First-principles data

Calculations on monoclinic Ge$_{2}$SiN$_{4}$ (space group Cc) (-0.75% biaxial strain in the (001) plane) with DFT-PBEsol yield a lattice constant a of 6.678 Å, a lattice parameter b of 9.378 Å, a lattice constant c of 5.791 Å, a calculated density of 5.136 g/cm^3, a mean NN distance of 1.777 Å and a d$_{min}$(N–first shell) of 1.738 Å.
With DFT-PBE, we obtain for KTeSeO6 (space group Imma) a calculated density of 4.379 g/cm^3, a mean NN distance of 2.054 Å, a lattice constant a of 7.061 Å, a lattice parameter b of 7.245 Å, a lattice constant c of 10.13 Å and a mean bond length between the K site and its 6 nearest neighbours of 3.054 Å.
With HSE06@PBE, we obtain for an ultrathin sheet of PbBr$_{2}$ (+2.4% biaxial strain in its plane) an E$_{vac}$ − E$_{VBM}$ of 7.5 eV.
With SevenNet-l3i5 (machine-learned potential), we obtain for rhombohedral Hg$_{3}$Zn$_{2}$S$_{3}$Se$_{2}$ (space group R3m) a bulk modulus of 52 GPa.
With DFT-PBE, we obtain for tetragonal ZrSi$_{5}$N$_{8}$ (space group I$\bar{4}$) (remark: without LO-TO splitting) a highest-frequency Γ mode without LO–TO splitting of 940 cm^-1.
With DFT-PBEsol, we obtain for cubic Mg$_{4}$ReN$_{4}$ (space group P$\bar{4}$3m) (-1.5% biaxial strain in the (001) plane) a net spin moment of 0.2 Bohr magnetons per atom.
With DFT-PBEsol, we obtain for MgHg5Se3Te3 (space group P3m1) a formation energy per atom of -0.3 eV atom⁻¹.
With DFT-PBEsol, we obtain for hexagonal VAl (space group P$\bar{6}$m2) (+4.5% biaxial strain in the (0001) plane, other dimensions held) (remark: without LO-TO splitting) a highest-frequency Γ mode without LO–TO splitting of 342 cm^-1.